First-principles data

monoclinic Ta3SbO9(001) surface in #11 by r2SCAN -> semilocal ionisation energy 6.37 eV, semilocal electron affinity 3.52 eV
tetragonal Ba2CdTeO6(101) surface in #87, against: water by r2SCAN+rVV10 (remark: about 1.7 eV more on a face of like energy) -> semilocal ionisation energy 4.77 eV, semilocal electron affinity 2.78 eV
trigonal Mg7O6(OH)F(0001) surface in #164, against: CdTe by r2SCAN+rVV10 -> semilocal ionisation energy 7.97 eV, semilocal electron affinity 2.57 eV
monoclinic (H3O)Cd(HCl)I2Cl(001) surface in #12 by r2SCAN+rVV10 -> semilocal ionisation energy 8.59 eV, semilocal electron affinity 6.03 eV
SrTeO3 in P21/c, (100) surface by r2SCAN+rVV10 -> semilocal ionisation energy 5.69 eV, semilocal electron affinity 1.64 eV
monoclinic V2O5·3H2O(20-1) surface in #5, atoms: as cut by r2SCAN+rVV10 -> semilocal ionisation energy 7.22 eV, semilocal electron affinity 6.96 eV
trirutile-type Al2TeO6(101) surface by r2SCAN+rVV10 -> semilocal ionisation energy 7.38 eV, semilocal electron affinity 4.28 eV
tetragonal Ba2HfO4 (barium hafnium oxide) in #139, (001)-oriented surface by r2SCAN -> semilocal ionisation energy 3.85 eV, semilocal electron affinity 0.01 eV